formula & space group & system & functional & remark & result \\
\hline
monoclinic Sr$_3$Ga$_8$ & C2/m & Sn$_{Ga}$ (site 2 of 4), 1 out of 24 & HISS & - & DOS near E$_F$ (about ±0.4 eV) 0.263 states/eV per atom \\
hexagonal Mg$_{15}$Sc & P$\bar{6}$m2 & - & DFT (LDA) & - & DOS near E$_F$ (about ±0.4 eV) 0.511 states/eV per atom \\
orthorhombic Y$_2$IrNi$_3$Ga$_4$ & C222 & Pt$_{Ni}$ (4-fold site), 1 out of 9 & HISS & - & DOS near E$_F$ (about ±0.4 eV) 0.417 states/eV per atom \\
tetragonal MoNiAu$_2$ & P4mm & Ag$_{Au}$ (next to 8 Au and 4 Mo), 1 out of 16 & DFT-PBEsol & doubtful: the cells may differ in a second way, such as a distortion that only some of them made, so their differences needn't come from the stated change & DOS near E$_F$ (about ±0.4 eV) 0.673 states/eV per atom \\
monoclinic V$_5$Ni & C2/m & Ta$_{V}$ (site 1 of 3), 1 out of 20 & DFT-PBEsol & - & DOS near E$_F$ (about ±0.4 eV) 1.194 states/eV per atom \\
Nb5WCN5 & Cm & neutral N vacancy (site 2 of 5), 36-atom cell & TASK & - & DOS near E$_F$ (about ±0.4 eV) 0.209 states/eV per atom \\
Hf8CN4 & R-3m & W substituting for Hf (3-fold site), 1 in 32 & DFT-r2SCAN & - & DOS near E$_F$ (about ±0.4 eV) 0.420 states/eV per atom \\
trigonal LaNiIn & P31m & Cd$_{In}$, 1 out of 9 & DFT-r2SCAN & - & DOS near E$_F$ (about ±0.4 eV) 0.693 states/eV per atom \\
TiCu2 & P6/mmm & Nb substituting for Ti, 1 in 9 & DFT (LDA) & - & DOS near E$_F$ (about ±0.4 eV) 0.668 states/eV per atom \\
AgCd & Pm-3m & - & DFT-PBEsol & - & DOS near E$_F$ (about ±0.4 eV) 0.253 states/eV per atom \\
orthorhombic CaTi$_2$O$_4$ & Cmcm & Cl$_{O}$ (next to 2 Ca and 3 Ti), 1 out of 24 & r2SCAN+rVV10 & - & DOS near E$_F$ (about ±0.4 eV) 0.421 states/eV per atom \\
ZrTe & P-6m2 & Cl substituting for Te, 1 in 18 & HSE12 & - & DOS near E$_F$ (about ±0.4 eV) 0.238 states/eV per atom \\
CrIrPt2 & P4/mmm & neutral Ir-on-Cr antisite, 32-atom cell & DFT-PBEsol & - & DOS near E$_F$ (about ±0.4 eV) 1.111 states/eV per atom; spin polarization P close to the Fermi level 34.78 %; total magnetic moment per cell 14.44 μ_B; largest atomic spin magnetic moment 2.406 μ_B \\
orthorhombic W$_2$MoVSe$_8$ & Pmm2 & Va$_{W}^{0}$ (site 1 of 2), 24-atom simulation cell & r2SCAN+rVV10 & doubtful: a missing or small moment may come from starting with too little spin, or none & DOS near E$_F$ (about ±0.4 eV) 0.609 states/eV per atom \\
Sc6IrAg5 & Immm & - & DFT-HSE06 & - & DOS near E$_F$ (about ±0.4 eV) 0.562 states/eV per atom \\
ZrHg & P4/mmm & Ta substituting for Zr, 1 in 16 & DFT-r2SCAN & - & DOS near E$_F$ (about ±0.4 eV) 0.874 states/eV per atom \\
monoclinic CaMg$_3$Zn$_8$ & Cm & Va$_{Mg}^{0}$ (next to 4 Mg and 12 Zn), 36-atom simulation cell & DFT (LDA) & - & DOS near E$_F$ (about ±0.4 eV) 0.315 states/eV per atom \\
hexagonal AuCu$_2$ & P6$_3$/mmc & - & r2SCAN+SOC & - & DOS near E$_F$ (about ±0.4 eV) 0.309 states/eV per atom \\
Ni5Al3 & Cmmm & Pd substituting for Ni (next to 6 Al and 6 Ni), 1 in 20 & r2SCAN+rVV10 & - & DOS near E$_F$ (about ±0.4 eV) 0.430 states/eV per atom \\
orthorhombic La$_2$Pd$_3$AuSb$_4$ & C222 & Pb$_{Sb}$ (site 2 of 3), 1 out of 12 & SG4 & - & DOS near E$_F$ (about ±0.4 eV) 0.377 states/eV per atom \\
hexagonal Hf$_4$ZrAl & P$\bar{6}$ & - & LAK & - & DOS near E$_F$ (about ±0.4 eV) 0.694 states/eV per atom \\
tetragonal Ti$_4$Rh$_5$Cu & P4/mmm & Va$_{Rh}^{0}$ (site 1 of 3), 40-atom simulation cell & HSEsol & - & DOS near E$_F$ (about ±0.4 eV) 0.484 states/eV per atom \\
Hf2Ta2WC5 & R-3m & Mo substituting for W, 1 in 4 & r2SCAN-L & - & DOS near E$_F$ (about ±0.4 eV) 0.290 states/eV per atom \\
trigonal La$_2$Rh$_3$PdSn$_2$ & P3m1 & Al$_{Sn}$ (next to 3 Pd and 3 Rh), 1 out of 8 & OFR2 & - & DOS near E$_F$ (about ±0.4 eV) 0.595 states/eV per atom \\
hexagonal Ru$_3$Pt & P6$_3$/mmc & - & rev-vdW-DF2 & - & DOS near E$_F$ (about ±0.4 eV) 1.108 states/eV per atom \\
Zr2CS MAX phase & P63/mmc & - & AM05 & doubtful: the average over energy may be far from the value at the Fermi level itself, and can even change the other way & DOS near E$_F$ (about ±0.4 eV) 0.236 states/eV per atom \\
La5AgPb3 & P63/mcm & Sr substituting for La (14-fold site), 1 in 20 & DFT-PBEsol & - & DOS near E$_F$ (about ±0.4 eV) 0.979 states/eV per atom \\
cubic Fe$_{11}$Si$_5$ & Pm$\bar{3}$m & Ge$_{Si}$ (site 2 of 3), 1 out of 10 & optB86b-vdW & - & DOS near E$_F$ (about ±0.4 eV) 0.788 states/eV per atom; total magnetic moment per cell 24.08 μ_B; largest atomic spin magnetic moment 2.540 μ_B \\
tetragonal Nb$_3$Au$_2$ & I4/mmm & Co$_{Au}$, 1 out of 10 & vdW-DF3-opt1 & - & DOS near E$_F$ (about ±0.4 eV) 0.735 states/eV per atom \\
tetragonal Ru$_3$CoNiAl$_5$ & P4mm & - & DFT-r2SCAN & - & DOS near E$_F$ (about ±0.4 eV) 0.531 states/eV per atom \\
Sr2CuO3 & Immm & - & HISS & - & DOS near E$_F$ (about ±0.4 eV) 0.084 states/eV per atom \\
In8Te3Se2S3 & Cm & neutral Se vacancy (site 1 of 2), 48-atom cell & optB88-vdW & - & DOS near E$_F$ (about ±0.4 eV) 0.317 states/eV per atom \\